DFT results

| crystal | symmetry | system | method | remark | surface energy [J/m2] |
|---|---|---|---|---|---|
| orthorhombic F3Gd | - | (010) surface plane, 10.4 Å film | HSEsol | doubtful: it includes the strain energy of another functional's geometry | 0.60 |
| IrTi4Zr | #12 | (100) surface plane, 16.1 Å film | LDA | doubtful: it includes the strain energy of another functional's geometry | 2.48 |
| Ta8Cr | I4/mmm | (110) surface, 6.9 Å film | r²SCAN | - | 2.57 |
| Hf2Si | P-62m | (10-10) surface, 6.3 Å film | PBEsol | - | 2.43 |
| Ag2AlF5 | Immm | (100) surface, 9.2 Å film | PET-MAD-S 1.6 (machine-learned potential) | - | 0.68 |
| FePt3 | P63/mmc | (10-10) surface, 9.5 Å film | HSE06 | doubtful: it includes the strain energy of another functional's geometry | 1.90 |
| Hf2Nb3TiC6 | C2/m | (100) surface, 14.3 Å film | r²SCAN | - | 3.55 |
| IrIn3 | Pnma | (110) surface, 11.1 Å film | HSE06 | doubtful: it includes the strain energy of another functional's geometry | 0.91 |
| AuBaIn2Si | #107 | (100) surface plane, 4.6 Å film | r²SCAN | - | 0.69 |
| As2BaLaNi2 | #164 | (11-20) surface plane, 4.1 Å film | HSEsol | doubtful: it includes the strain energy of another functional's geometry | 1.08 |
| F6HfRb2 | #164 | (11-20) surface plane, 9.1 Å film | r²SCAN | - | 0.34 |
| TaW | #2 | (001) surface plane, 9.1 Å film | LDA | doubtful: it includes the strain energy of another functional's geometry | 3.00 |
| Nb2MoGa2 | P4/mbm | (100) surface, 13.5 Å film | HSE06 | doubtful: it includes the strain energy of another functional's geometry | 2.66 |
| SrLaCu2As2 | P-3m1 | (11-20) surface, 8.3 Å film | PET-MAD-S 1.6 (machine-learned potential) | - | 1.07 |
| Au3In2Sb | #63 | (010) surface plane, 11.1 Å film | r²SCAN | - | 0.67 |
| F7SrTa | #11 | (010) surface plane, 7.2 Å film | PBEsol | - | 0.21 |
| BRh6Sc2 | #225 | (111) surface plane, 18.3 Å film | HSE06 | doubtful: it includes the strain energy of another functional's geometry | 2.26 |
| Ba2AgSbO6 | I4/m | (100) surface, 11.2 Å film | MS0 | doubtful: it includes the strain energy of another functional's geometry | 0.96 |
| F6PdSr | #166 | (11-20) surface plane, 3.6 Å film | r²SCAN | - | 0.27 |
| Fe2Ge2Y | #139 | (100) surface plane, 5.9 Å film | HISS | doubtful: it includes the strain energy of another functional's geometry | 0.76 |
| Al3GaInSb5 | #160 | (11-20) surface plane, 6.6 Å film | SCAN+rVV10 | doubtful: it includes the strain energy of another functional's geometry | 0.69 |
| GeN2SiV4 | #187 | (11-20) surface plane, 4.4 Å film | HSE06 | doubtful: it includes the strain energy of another functional's geometry | 1.84 |
| Al2BaGe2La | #164 | (11-20) surface plane, 8.6 Å film | r²SCAN+SOC | doubtful: it includes the strain energy of another functional's geometry | 0.87 |
| BiBrSr4Te2 | #139 | (100) surface plane, 9.9 Å film | r²SCAN | - | 0.35 |